Simulation summary

With r2SCAN+rVV10 shifted to the HSE06 gap, we obtain for C11H15N5O6 (space group P2_1) a V-number of 5.4.
With r2SCAN, we obtain for CaIn5Ga intermetallic (space group P4/mmm) an energy above the convex hull of 70 meV atom⁻¹.
With r2SCAN + spin-orbit coupling, we obtain for MnSiB2O6 (space group R-3) a MCA energy of 0.0098 meV per magnetic atom.
With r2SCAN with HSE06 band edges, we obtain for a lead antisite on the lithium site in Rb2Li14Pb3O14 (rubidium lithium lead oxide) (space group Immm) (Wyckoff 16o, x = 0.23, y = 0.34, z = 0.13, most favourable growth conditions for forming this defect) (remark: further charges may be stable) a formation energy at the VBM for charge state +1 of -0.01 eV.
Calculations on L21 MnRu2Si with r2SCAN + spin-orbit coupling yield an orbital moment μ_L of Ru with magnetisation parallel to [1 1 −1] of -0.019 μB and an orbital moment μ_L of Mn with magnetisation parallel to [1 1 −1] of 0.032 μB.
With G₀W₀@r2SCAN, we obtain for Cu4KAsS4 (space group P2_1) (single point on the r2SCAN geometry) a calculated band gap of 2.2 eV.
Calculations on Ba3Fe2RuO9 (barium iron ruthenium oxide) (space group P-3m1) with HSE06 yield a calculated band gap of 1.0 eV.
With HSE06 + spin-orbit coupling, we obtain for p-type conduction in Ca3CoScO6 (calcium cobalt scandium oxide) (space group R-3c) a 300 K Seebeck coefficient when doped to 1e+18 carriers per cubic centimeter of 633 μV K⁻¹, a 300 K Seebeck coefficient when doped to 1e+19 carriers per cubic centimeter of 435 μV K⁻¹, a 300 K Seebeck coefficient when doped to 1e+20 carriers per cubic centimeter of 244 μV K⁻¹ and a 300 K Seebeck coefficient when doped to 1e+21 carriers per cubic centimeter of 94 μV K⁻¹.
Calculations on VOIBr2 (space group P-1) with r2SCAN+rVV10 yield an atomic volume of 26 A^3/atom.
Calculations on Cu6SnO8 (copper tin oxide) (space group Fm-3m) with r2SCAN yield a √⟨u²⟩ per Cartesian component for Cu at 0 K of 0.040 Å, a √⟨u²⟩ per Cartesian component for Sn at 0 K of 0.031 Å and a √⟨u²⟩ per Cartesian component for O at 0 K of 0.053 Å.
Calculations on FeRuRh2Ir4 intermetallic (space group P4/mmm) with r2SCAN + spin-orbit coupling yield an Ir orbital magnetic moment (spin quantization axis along a) of 0.006 μB, an orbital moment μ_L of Fe for b-axis magnetisation of 0.100 μB and an orbital moment μ_L of Ir for b-axis magnetisation of -0.004 μB.
Calculations on α-antimony tetroxide with r2SCAN yield a √⟨u²⟩ per Cartesian component for Sb at 298 K of 0.065 Å and a √⟨u²⟩ per Cartesian component for O at 298 K of 0.081 Å.
Calculations on La3AuTe2 (space group C2/m) with r2SCAN+rVV10 yield a zz component of the Au electric-field-gradient tensor in its principal axis system of -6.29 ×10²¹ V/m², an Au-site field-gradient asymmetry parameter of 0.29, a magnitude of C_Q(Au) of 83.2 MHz and a highest zero-field quadrupole resonance frequency of the Au nuclei of 42.2 MHz.
Calculations on the 197Au Mössbauer spectrum of YPtAu (space group Cmcm) with r2SCAN yield a quadrupole splitting (QS) at the Au site of -1.88 mm/s, a zz component of the Au electric-field-gradient tensor in its principal axis system of -17.7 ×10²¹ V/m² and an Au-site field-gradient asymmetry parameter of 0.05.
With r2SCAN, we obtain for SrAu2F8 (strontium gold fluoride) (space group I422) a √⟨u²⟩ per Cartesian component for Sr at 298 K of 0.117 Å, a √⟨u²⟩ per Cartesian component for Au at 298 K of 0.116 Å and a √⟨u²⟩ per Cartesian component for F at 298 K of 0.155 Å.
With r2SCAN, we obtain for Ca2Te2O7 (space group Cm) a barrier height for polarisation switching, upper bound of 171 meV atom⁻¹, a polar well depth ΔE per atom (upper bound) of 138 meV atom⁻¹ and a total-energy difference E(nonpolar reference) − E(polar) of 138 meV atom⁻¹.
Calculations on fluorine substituting for selenium in Cu2SiSeS2 (space group Imm2) with HSE06 yield a charge-state transition level (+1/-1) referenced to the VBM of 0.48 eV and a charge-state transition level (+1/-1) under the CBM of 0.79 eV.
Calculations on GeBi2Te4 on WSe2 with r2SCAN+rVV10 with HSE06 band edges yield a conduction band offset of GeBi2Te4 with respect to WSe2 of -1.244 eV.
With r2SCAN, we obtain for the Ge/Al0.8Ge0.2O1.6 interface (remark: a learned potential made the glass; this method failed its lab check) a dielectric film density of 3.375 g cm⁻³ and a relative permittivity of the insulating film at optical frequencies of 2.780.
With r2SCAN, we obtain for Sr2HgNpO6 (strontium mercury neptunium oxide) (space group C2/m) a zz component of the Hg electric-field-gradient tensor in its principal axis system of 29.6 ×10²¹ V/m² and a Hg-site field-gradient asymmetry parameter of 0.27.
Calculations on Zn4B6O12S (space group I-43m) (at 600 K) with r2SCAN yield a frequency below which phonons contribute 50% of κ_L in 100 nm grains of 91 cm-1 and a frequency below which phonons contribute 90% of κ_L in 100 nm grains of 641 cm-1.
Calculations on electrons in Ba3Ge2N2 (space group P21/m) with HSE06 + spin-orbit coupling yield a 300 K Seebeck coefficient when doped to 1e+18 carriers per cubic centimeter of -5 μV K⁻¹, a 300 K Seebeck coefficient when doped to 1e+19 carriers per cubic centimeter of -5 μV K⁻¹ and a 300 K Seebeck coefficient when doped to 1e+20 carriers per cubic centimeter of -5 μV K⁻¹.
With r2SCAN + spin-orbit coupling, we obtain for holes in Tl3SbS4 (space group P-1) a maximum PF/τ at 900 K of 27 ×10¹⁰ W/(m K² s).
Calculations on antimony substituting for tin in KSnO5P (space group Pna2_1) (4a site (0.25, 0.75, 0.8), most favorable growth conditions for the defect) with r2SCAN with HSE06 band edges yield a formation energy at the VBM for charge state 0 of 1.29 eV.